Calculated properties

beta-Si3N4, hydrogen interstitial defect paired with titanium at the silicon position, charge +1, C1 symmetry, local vibrational mode: the 2nd highest of 4, a bend or wag of H across its bond to N
functional: r²SCAN
harmonic ¹⁴N → ¹⁵N isotope shift for an N atom 1.07 Å from the defect H atom: -2.3 cm-1

p(2×1)-O/Mo(110) (0.5 ML, threefold hollow), F atom (in F3S; bonded to S; F-S 1.63 Å) of reacted SF6 (split into F3S (on O) and 3 × F (on Mo)), coverage 0.89 per nm²
functional: r²SCAN ΔSCF on r²SCAN+rVV10 geometries
remark: its lab check passed, but had no case like this; other products may be lower
F 1s core-electron binding energy (CEBE) from EF on a scale anchored to one measured line: 686.31 eV

hydroxylated (101) face of α-cristobalite SiO2 with 4.9 OH nm⁻² present as single silanols, band of the O-H stretch of OH bonded to Si (2 modes per cell) at the reacting site before the step O-H* + SiH3(NiPr2) → O-SiH3* + HNiPr2, 1.6 nm² cell
functional: r²SCAN+rVV10
remark: not checked against measurements
IR intensity per cell with the field normal to the surface: 8.8 km/mol

amorphous HfO2 surface bearing 6.7 OH groups per nm², reaction O-H* + MoO2Cl2 → O-MoO2Cl* + HCl at a full inhibitor layer of aniline (bound by aniline + OH* → C6H6N* + H2O; 4.2 per nm²), 1.19 nm² cell, gas at 10 Pa
functional: transition-state theory on rev-vdW-DF2//r²SCAN+rVV10
remark: not checked against measurements; an unconfirmed saddle; one patch of a glass that a learned potential made; with estimated vibrations
Arrhenius activation energy for reaction from the adsorbed state (400 °C): 0.56 eV
log10 of the first-order rate constant for reaction of the adsorbed species, in s⁻¹, at 400 °C: 6.5
base-10 logarithm of the reactive sticking coefficient, 400 °C: -8.4

Al (Fm-3m), B-N pair (interstitial B and interstitial N), 108-site supercell, 4.38 Å apart, sharing no host neighbours, B beside 6 Al, N beside 4 Al
functional: PBEsol on rescaled r²SCAN geometries
remark: not checked against measurements; takes r2SCAN's k-mesh correction, which is too large for this functional
pair binding energy (positive when binding is favorable): -0.041 eV

H-terminated Ge(110) except at the reaction site, reaction SiH2Cl2(g) → SiHCl2* + H* (dissociative adsorption) at two bonded surface atoms (bare Ge and bare Ge), 1.36 nm² cell
functional: r²SCAN+rVV10
d(Si–Ge) at the TS (bond formed): 2.69 Å
d(H–Ge) at the TS (bond formed): 1.72 Å
R(Si-H) in the transition-state geometry, bond broken: 1.71 Å
lower bound on the size of the imaginary frequency along the reaction coordinate at the TS: 133 cm-1

atomic F adsorbed on fluorinated α-Al2O3(0001), with 15.3 bridging F per nm², coverage 0.73 per nm²
functional: r²SCAN+rVV10
remark: not checked against measurements; the gap nearly closes, so it's sensitive to the cell and method; a bond of the surface opens
binding energy to the surface (negative if bound): -0.91 eV
E_ads (vs. ½ F2): -0.05 eV

H/Ru(0001) (1 ML, fcc hollow), surface Ru atom (bonded to 2 H and 9 Ru; level with the adsorbate-free surface's top heavy atom; one of 2 alike) beside reacted NH2 (turned into NH3 (with H from the slab, on Ru)), coverage 0.99 per nm²
functional: r²SCAN on r²SCAN+rVV10 geometries
remark: other products may be lower
ground-state Bader charge of Ru: 0.11 e
Bader charge on core-ionised Ru, counting the hole's positive charge: -0.20 e

reaction H2O* + Cl* → HCl* + OH* on Si-terminated C54-TiSi2(111)
functional: harmonic transition-state theory on RPBE//rev-vdW-DF2
log10 of the forward rate constant in s⁻¹ at 200 °C, per site at unit coverages: 10.3
log10 of the forward rate constant in s⁻¹ at 300 °C, per site at unit coverages: 10.5
log10 of the forward rate constant in s⁻¹ at 400 °C, per site at unit coverages: 10.7
300 °C reverse rate constant per site at unit coverages, log10(k/s⁻¹): 11.1

one added water molecule (whole or as two hydroxyls) in amorphous In-Zn oxide (In:Zn = 1:2), at a site beside a void where it rests at charge 0 as two hydroxyls, with O bonded to Zn at 1.95 Å, In at 2.19 Å, Zn at 2.29 Å, and O bonded to Zn at 1.96 Å, Zn at 1.98 Å, Zn at 2.46 Å
functional: HSE06
remark: a learned potential made the glass; not checked against measurements, and a related check on crystals missed; one site in one model
energy of the dissociated state (two OH groups) relative to the molecular state: -1.12 eV

one antimony atom on an unsupported 1T-phase PtS2 monolayer with one sulfur vacancy on the upper side
functional: HSE06+rVV10 on r²SCAN+rVV10 geometries
remark: the same calculation in r2SCAN+rVV10 missed its lab check; may not be converged
depth of the deepest binding site below the free-atom energy (positive if bound): 3.79 eV
transition-state energy for penetration relative to the free atom: -0.55 eV
ΔE_min (ref. adatom on pristine sheet): -2.70 eV
energy change from an adatom on the pristine sheet to the transition state for crossing the sheet: 0.54 eV

reduced-density amorphous InGaZnO4 (ρ = 5.53 g cm⁻³), In atom (bonded to 4 O; to 5 O without the defect; 2.42 Å from the defect) at an O vacancy (charge +2; the missing O was bonded to 1 In, 2 Ga and 1 Zn; nearest metals In at 2.4 Å, Ga at 2.5 Å, Zn at 2.5 Å, Ga at 2.7 Å and Ga at 3.3 Å)
functional: HSE06 on r²SCAN geometries
remark: such values missed their lab check, which had only other elements; a learned potential made the glass
quadrupole coupling constant C_Q of ¹¹⁵In: -315 MHz